K4ScPu3O8 (R-3m) | r²SCAN | 300 K effective density of valence-band states NV 6.7e+20 cm⁻³ | splitting between the top valence band and the next same-spin band 0.00 eV